First-principles data

When oxygen vacancy with incorporated nitrogen near the interface between amorphous HfO2 and the amorphous InGa3Zn2O8 beneath it (in the amorphous HfO2, 2.0 Å away from interface 1) is calculated with HSE06 (remark: one site in one model), the total spin magnetisation in charge state +3 is 0.00 μB, the N–O bond length, the shortest bond of the N atom, in charge state +3 is 1.389 Å and the IAO charge of the N atom, charge state +3 is -0.14 e.

We ran r2SCAN on an interstitial Sn atom in a-SiOₓ (x = 1.5) (charge state q = +1, lowest-energy site per supercell, averaged over supercells) (remark: the glass is a bond-switching model) and found that its total magnetic moment is 1 μB.

We ran HSE06 on N_O + H near the interface of amorphous HfO2 on amorphous InGaZn4O7 (in the amorphous InGaZn4O7, 0.5 Å away from interface 1) (remark: one site in one model; the passivant doesn't stay bonded at the defect; its depth differs with its charge) and found that its total spin magnetisation in charge state +3 is 1 μB and its Hirshfeld spin on the main spin-bearing atom, N, q = +3 is 0.66 μB.

When Pd substitutional at the W site of freestanding single-layer 2H-WS2 is calculated with HSE06 (remark: the spin is unsure; may be a broken-symmetry spin state; such sites, shapes and spins missed their lab check), the N_↑ − N_↓ (q = 0) is 0.0 μB.

We ran HSE06 on a Si vacancy near the interface of SiO2 on Si(001) (model 3) (4.8 Å into the Si from interface 2, at a site bonded to 4 Si) (remark: one site in one model) and found that its total spin magnetisation in charge state +1 is 1 μB, its minimum Si–Si distance across the vacancy (q = +1) is 2.73 Å and its Hirshfeld spin on the main spin-bearing atom, Si, q = +1 is 0.42 μB.

We ran HSE06 on Sb-doped puckered SnS monolayer, Sb on the Sn sublattice, free-standing (remark: such sites, shapes and spins missed their lab check) and found that its N_↑ − N_↓ (q = +1) is 0.0 μB, its shortest Sb–S interatomic distance at charge +1 is 2.42 Å, its net atomic charge of Sb from Bader analysis, charge state +1 is 1.27 e, its N_↑ − N_↓ (q = 0) is 1 μB, its shortest Sb–S interatomic distance at charge 0 is 2.43 Å and its net atomic charge of Sb from Bader analysis, charge state 0 is 0.90 e.

We ran HSE06 on aluminum adatom on free-standing single-layer phosphorene (remark: such sites, shapes and spins missed their lab check) and found that its N_↑ − N_↓ (q = +1) is 0.0 μB, its shortest Al–P interatomic distance at charge +1 is 2.62 Å, its height of aluminum above the surface atomic plane of the 2D layer (charge state +1) is 1.81 Å, its net atomic charge of Al from Bader analysis, charge state +1 is 0.89 e, its N_↑ − N_↓ (q = 0) is 1 μB and its shortest Al–P interatomic distance at charge 0 is 2.32 Å.

When an interface-adjacent O vacancy in the SiO2/4H-SiC(11-20) heterostructure (within a-SiO2, 2.0 Å beyond interface 1, first shell of 2 Si) is calculated with HSE06 (remark: one site in one model), the total spin magnetisation in charge state +2 is 0.00 μB and the minimum Si–Si distance across the vacancy (q = +2) is 3.55 Å.

We ran HSE06+D3(BJ) on a terminal O atom attached to only one Al near the a-Al2O3/monolayer MoS2 heterointerface (in the amorphous Al2O3, 0.3 Å away from interface 2) (remark: one site in one model) and found that its total spin magnetisation in charge state +1 is 0.00 μB, its O–S bond length, the shortest bond of the O atom, in charge state +1 is 1.533 Å and its IAO charge of the O atom, charge state +1 is -0.80 e.

We ran HSE06 on extra H atom at an interstitial site near the amorphous HfO2/amorphous In2O3 interface (6.8 Å inside a-In2O3 from interface 2, coordinated by 1 O (q = +1) or 2 In (q = -1)) (remark: one site in one model; its depth differs with its charge) and found that its total spin magnetisation in charge state -1 is 0.00 μB, its H–In bond length, the shortest bond of the H atom, in charge state -1 is 1.787 Å and its IAO charge of the H atom, charge state -1 is -0.17 e.

We ran HSE06 on a Ge vacancy near the pseudomorphic Si0.75Ge0.25/Si(001) interface (3.4 Å deep in Si0.75Ge0.25 from interface 1, site coordinated by 2 Ge and 2 Si) (remark: one site in one model) and found that its total spin magnetisation in charge state +2 is 0.00 μB and its minimum Ge–Ge distance across the vacancy (q = +2) is 3.75 Å.

We ran HSE06 on trivalent Si center back-bonded to two Si atoms and one O atom near the Si(001)/HfSiO4 interface (0.7 Å below the upper HfSiO4/Si(001) interface (interface 1), in the Si) (remark: one site in one model) and found that its total spin magnetisation in charge state 0 is 1 μB, its Si–O bond length, the shortest bond of the Si atom, in charge state 0 is 1.67 Å, its IAO charge of the Si atom, charge state 0 is 0.49 e and its Hirshfeld spin on the main spin-bearing atom, Si, q = 0 is 0.56 μB.

We ran HSE06 on an interstitial H atom near the interface of Al2O3 with GaN(0001) (Al2O3 on N-face GaN(000-1), interface 2, 3.5 Å deep in the GaN, 1 N neighbours for q = +1, 3 Ga for q = -1) (remark: one site in one model; its depth differs with its charge) and found that its total spin magnetisation in charge state +1 is 0.00 μB, its H–N bond length, the shortest bond of the H atom, in charge state +1 is 1.014 Å and its IAO charge of the H atom, charge state +1 is 0.27 e.

We ran HSE06 on H_i near the interfaces of ZrO2 with a SiO2 interlayer on Si(001) (6.5 Å into the Si from interface 1, the upper (001) face of Si against SiO2, bonded to 2 Si at charge +1, bonded to 1 Si at charge -1) (remark: one site in one model) and found that its total spin magnetisation in charge state -1 is 0.00 μB, its H–Si bond length, the shortest bond of the H atom, in charge state -1 is 1.723 Å and its IAO charge of the H atom, charge state -1 is -0.25 e.

When Au on Pt's site beside a vacancy of Se in free-standing monolayer 1T-PtSe2 is calculated with HSE06 (remark: may be a broken-symmetry spin state; such sites, shapes and spins missed their lab check), the N_↑ − N_↓ (q = +1) is 0.0 μB and the N_↑ − N_↓ (q = -1) is 0.0 μB.

We ran HSE06 on a Ge dangling bond (backed by three Ge) with added H near the interface of nitrided GeO2 on Ge(001) (depth in Ge = 0.9 Å, relative to interface 2) (remark: one site in one model) and found that its total spin magnetisation in charge state 0 is 0.00 μB.

When a single O2 molecule on freestanding graphene with a pore formed by removing one six-carbon ring and substituting N for the 6 edge atoms (physisorbed) is calculated with HSE06-D3(BJ) on r2SCAN+rVV10 geometries, the total spin magnetic moment is 2 μB.

When a near-interface V_O at the cation-terminated In0.5Ga0.5As(001)/Al2O3 interface (5.8 Å into the amorphous Al2O3 from interface 2, the lower cation-terminated (001) face of In0.5Ga0.5As against Al2O3, at a site bonded to 3 Al) is calculated with HSE06 (remark: one site in one model), the total spin magnetisation in charge state +2 is 0.00 μB and the minimum Al–Al distance across the vacancy (q = +2) is 4.01 Å.

When substitutional Pt on the Mo site with an adjacent H adatom in freestanding single-layer 2H-MoS2 is calculated with HSE06 (remark: such sites, shapes and spins missed their lab check), the N_↑ − N_↓ (q = +2) is 1 μB, the shortest Pt–S interatomic distance at charge +2 is 2.31 Å, the net atomic charge of Pt from Bader analysis, charge state +2 is 0.15 e, the shortest H–S interatomic distance at charge +2 is 1.35 Å, the height of hydrogen above the surface atomic plane of the 2D layer (charge state +2) is 1.18 Å and the net atomic charge of H from Bader analysis, charge state +2 is 0.04 e.

When a Si dangling bond (backed by three Si, a centre of the Pb family) near the interface of SiO2 on biaxially strained Si0.75Ge0.25(110) (in-plane lattice constant of Si) (in the Si0.75Ge0.25, 0.8 Å away from interface 2) is calculated with HSE06 (remark: one site in one model), the total spin magnetisation in charge state 0 is 1 μB, the d(Si–Si), shortest bond of the Si atom, q = 0 is 2.323 Å, the IAO charge of the Si atom, charge state 0 is -0.09 e and the Hirshfeld spin on the main spin-bearing atom, Si, q = 0 is 0.55 μB.

We ran HSE06 on oxygen vacancy with incorporated hydrogen near the interface between amorphous Al2O3 and the amorphous InGaZnO4 beneath it (in the amorphous InGaZnO4, 1.5 Å away from interface 1) (remark: one site in one model) and found that its total spin magnetisation in charge state +1 is 0.00 μB, its H–Ga bond length, the shortest bond of the H atom, in charge state +1 is 1.608 Å and its IAO charge of the H atom, charge state +1 is -0.20 e.

We ran HSE06 on extra H atom at an interstitial site near the amorphous Al2O3/amorphous InGa3Zn2O8 interface (z = 0.1 Å into a-InGa3Zn2O8 (z = 0 at interface 2), nearest bonded atoms 1 O at q = +1, 1 Ga and 1 In at q = -1) (remark: one site in one model) and found that its total spin magnetisation in charge state +1 is 0.00 μB, its H–O bond length, the shortest bond of the H atom, in charge state +1 is 0.965 Å and its IAO charge of the H atom, charge state +1 is 0.37 e.

When Si substitutional at the W site of freestanding single-layer WSi2N4 is calculated with HSE06 (remark: such sites, shapes and spins missed their lab check), the N_↑ − N_↓ (q = +1) is 1 μB, the N_↑ − N_↓ (q = -1) is 1 μB and the N_↑ − N_↓ (q = -2) is 0.0 μB.

We ran HSE06 on Ga adatom on a freestanding GaTe monolayer (remark: such sites, shapes and spins missed their lab check) and found that its N_↑ − N_↓ (q = +1) is 0.0 μB, its N_↑ − N_↓ (q = 0) is 1 μB and its N_↑ − N_↓ (q = -1) is 0.0 μB.